First-principles data

Hf₂ZrPtSe₇Te (Pm, no. 6) by HSE12 (remark: doubtful: it includes the strain energy of another functional's geometry) -> alloy formation enthalpy from the Pm parent compounds Hf₂Zr₂Se₇Te and Hf₂Pt₂Se₇Te 25.81 meV/atom